C24H14O4 (space group P-1) / r2SCAN+rVV10 / single-crystal elastic constant C45 2.3 GPa / single-crystal elastic constant C46 -0.7 GPa / single-crystal elastic constant C56 -0.5 GPa
Pt(SO4)2 (space group C2/m) / r2SCAN+rVV10 / bulk modulus B 23 GPa
LiCuPa2Se6 (space group P1) / r2SCAN+rVV10 / Vzz(Li) 0.039 ×10²¹ V/m² / Li quadrupolar asymmetry parameter ηQ 0.95 / magnitude of CQ(Li) 0.037 MHz / highest-frequency Li NQR line 0.021 MHz / Vzz(Cu) 4.86 ×10²¹ V/m² / Cu quadrupolar asymmetry parameter ηQ 0.60
Y6CN2S2 (space group C2/m) / r2SCAN / bulk modulus B 105 GPa